r2SCAN+rVV10 gives Cu2MnSnTe2Se2 (C2) a Pugh's ductility index (B/G) of 2.82, a speed of sound (longitudinal) of 3.83 km/s, a shear-wave speed cs of 1.88 km/s, a mean sound velocity vm of 2.11 km/s, a θ_Debye of 212 K and a theoretical minimum κL of 0.48 W/(m K).
r2SCAN+U predicts that BaV(PO4)2 (P-1) has a magnetization M of 0.08 μB/atom.
r2SCAN+U gives MgV4O10 (Pmm2) an electron effective mass along the a axis of 1.6 m_e and an effective electron mass in the c direction of 34 m_e.
hybrid DFT (HSE06) gives Nb2Te (C2/m) a calculated VBM–CBM gap of 0.00 eV.
r2SCAN+rVV10 predicts that NaHgOsO4 (Cmcm) has a ΔEf of -1.03 eV per atom.
r2SCAN+SOC predicts that Ni6PtSb (P-6m2) has a Pt orbital moment for magnetization along the c axis of 0.101 Bohr magnetons and a Pt orbital moment for magnetization along the a axis of 0.108 Bohr magnetons.
r2SCAN+rVV10 gives Tl3Sn2TaSe6 (C2/m) an energy above hull (E_hull) of 3 meV atom⁻¹, a cohesive energy (E_coh) of 3.82 eV per atom, a calculated density of 7.65 g/cm^3 and a heat of formation with spin-orbit effects included of -0.570 eV per atom.
DFT (r2SCAN) predicts that CaLaIrGa (Amm2) has a mean atoms-in-molecules (AIM) basin volume for Ca of 15.2 Å³, a mean atoms-in-molecules (AIM) basin volume for La of 24.1 Å³, a mean atoms-in-molecules (AIM) basin volume for Ir of 32.5 Å³ and a mean atoms-in-molecules (AIM) basin volume for Ga of 27.6 Å³.